Calculations on BPS$_{4}$ (P$\bar{4}$2c) with rev-vdW-DF2 yield an interchain binding energy of 125 meV/Å and a ΔE (isolated chain − lowest-energy solid) of 140 meV/Å.